Simulation summary

PBEsol on HSE06 geometries gives K at the Al position in wurtzite aluminum nitride (charge +1, spin 3/2, about C3v symmetry, nucleus: N with 4 Al at 1.90 to 1.97 Å and 1 K at 2.92 Å, 3.19 Å from the atom with the most spin) (remark: a state with opposed spins is lower; the ground state is unsure) an isotropic ¹⁴N hfcc of 0.16 MHz, a ¹⁴N anisotropic hyperfine constant b (A∥ = a + 2b) of -0.02 MHz, a ¹⁴N NQCC of 0.12 MHz and a spin-up minus spin-down electron count in the atom's Voronoi cell of 0.025 electrons.